Computed values

crystal & symmetry & case & method & remark & result & experimental value \\
\hline
Hf3Si3P8 & Imm2 & neutral phosphorus self-interstitial (P_{i}), pure-element reservoirs, 28-atom supercell & PET-MAD-S 1.6 (machine-learned potential) & - & formation energy E_f 1.39 eV & - \\
rocksalt silver monochloride (001) & - & thickness t = 10.9 Å & LDA & doubtful: it includes the strain energy of another functional's geometry & surface energy per unit area 0.35 J/m2 & - \\
Cd6SSe3Te2 & P3m1 & substitutional phosphorus impurity at the tellurium site (P_{Te}) (site 2 of 2), on 1 of 6 sublattice sites & optB88-vdW & doubtful: it includes the strain energy of another functional's geometry & energy of substitution 1.08 eV & - \\
TiGeO4 (100) & Pmn21 & thickness t = 8.7 Å & GGA-PBE & - & EA 4.24 eV & - \\
Mg4TeSe3 & P-43m & neutral Mg interstitial, 32-atom cell & r²SCAN & - & maximum change in position of a host atom 0.825 Å & - \\
CaLaCd2 & Fm-3m & (110) surface, 8.1 Å film & r²SCAN & - & mean density of states in a window of roughly ±0.2 eV centred on EF 0.933 states/eV per atom & - \\
BiSbS3 & C2/m & - & PBE+D3(BJ) & - & average volume per atom 24.0 Å3/atom & - \\
HfMoP2 & Imm2 & (010) surface, 5.1 Å film & GGA-PBE & - & work function Φ 4.33 eV & - \\
VTiSi4 & F222 & - & LDA & - & mean density of states in a window of roughly ±0.2 eV centred on EF 0.336 states/eV per atom & - \\
MgSiO3 (magnesium metasilicate) & C2/m & - & SevenNet-l3i5 (machine-learned potential) & - & compression modulus 150 GPa & MgSiO3 (low-pressure clinoenstatite): bulk modulus 111.1 GPa (300 K, isothermal) \\
Mo3WS4Se4 & Cm & substitutional vanadium impurity at the molybdenum site (site 3 of 3), 8.33% V substitution & HSEsol & doubtful & net spin magnetization integrated over the cell 0.500 μB; largest local spin magnetic moment μ_spin 0.385 μB & - \\
PbSi3 & R3m & substitutional arsenic impurity at the silicon site (As_{Si}) (next to 3 Pb and 1 Si), 4.76% As substitution & GGA-PBEsol & doubtful & mean density of states in a window of roughly ±0.4 eV centred on EF 0.199 states/eV per atom & - \\